{"formula": "monolayer MoS2 with 11.5 Cl per nm² adsorbed", "case": "1.40 nm² supercell", "xc": "r2SCAN+rVV10", "remark": "a rebuilt layer, which a real surface needn't reach", "Q_Bader (mean, before modification) of surface Mo that ends up bonded to 1 added Cl [e]": 1.33, "Q_Bader (mean, after modification) of surface Mo bonded to 1 added Cl [e]": 1.39, "dbb(Mo–S), mean over intact back bonds, before modification, surface Mo bonded to 1 added Cl [angstrom]": 2.403, "mean d(Mo–S) of intact back bonds, post-modification, surface Mo with 1 added Cl [angstrom]": 2.389}
{"formula": "an extra Al atom in densified amorphous SiO2", "case": "charge 0, mean over cells", "xc": "r2SCAN+rVV10 on r2SCAN geometries", "remark": "not checked against measurements; the glass is a bond-switching model", "Em for migration 10 Å away from the lowest-energy site [eV]": 2.87}
{"formula": "reaction Al(Me-amd)(CH3)2* → Al(CH3)2* + Me-amd* on Al-terminated RuAl(100)", "case": "Me-amd: N,N'-dimethylacetamidinate", "xc": "harmonic transition-state theory on RPBE//rev-vdW-DF2", "log10 of the forward rate constant in s⁻¹ at 200 °C": 10.0, "log10 of the forward rate constant in s⁻¹ at 300 °C": 10.9, "log10 of the forward rate constant in s⁻¹ at 400 °C": 11.5, "lg(k_rev/s⁻¹) at 300 °C, site-normalised, unit coverages": 4.7, "log10 of the reactive uptake coefficient per gas-surface collision at T = 300 °C": -12.5}
{"formula": "amorphous HfO2 with 6.7 OH per nm²", "case": "reaction ethanedithiol → C2H5S2* + H* (by S-H scission; ethanedithiol = 1,2-ethanedithiol), 1.19 nm² cell", "xc": "optB88-vdW//r2SCAN+rVV10", "remark": "r2SCAN+rVV10 missed its lab check on barriers; one patch of a glass that a learned potential made", "energy barrier with respect to the adsorbed state [eV]": 0.38, "transition-state level, with the zero of energy at the separated reactants [eV]": -0.90}
{"formula": "amorphous In-Ga-Zn oxide (In:Ga:Zn = 5:1:3)", "case": "O atom (bonded to 3 In and 1 Zn at 2.08 to 2.35 Å), defect-free, quenched sample 2", "xc": "DFT-r2SCAN", "remark": "such values missed their lab check; a learned potential made the glass; the sign means little, as η is near 1", "¹⁷O quadrupole coupling constant (C_Q) [MHz]": -2.67, "quadrupole asymmetry parameter η": 0.94}
{"formula": "scission of surface-bound CH2CNC into surface-bound CH2C and CN on Ru(0001)", "xc": "harmonic transition-state theory on optB88-vdW//rev-vdW-DF2", "remark": "the same calculation in rev-vdW-DF2 missed its lab check on barriers", "log10 of the forward rate constant in s⁻¹ at 200 °C": 9.1, "log10 of the forward rate constant in s⁻¹ at 300 °C": 9.9, "log10 of the forward rate constant in s⁻¹ at 400 °C": 10.4, "lg(k_rev/s⁻¹) at 300 °C, site-normalised, unit coverages": 1.9}
{"formula": "amorphous phase of InGaZnO4 (270 K/ps quench)", "case": "O atom (bonded to 1 In, 1 Ga and 2 Zn; 2.50 Å from the defect) at an O vacancy holding two H (charge 0; as two H on metals; the missing O was bonded to 2 In and 2 Ga; nearest metals Ga at 1.8 Å, In at 2.1 Å, Ga at 2.4 Å, In at 2.5 Å and In at 3.6 Å)", "xc": "LAK on r2SCAN geometries", "remark": "such values missed their lab check; a learned potential made the glass; the sign means little, as η is near 1", "¹⁷O quadrupole coupling constant (C_Q) [MHz]": 4.72}
{"formula": "vacancy-compensated Mg-doped Pca2₁ ZrO2, Mg on 3.12% of cation sites and vacancies on 1.56% of O sites", "case": "(111) film, +2% biaxial strain, one Zr31MgO63 SQS, lowest-barrier unconstrained switching path found, 32 f.u.", "xc": "DFT (LDA)", "remark": "not checked against measurements", "polarisation switching barrier [meV per formula unit]": 9.3}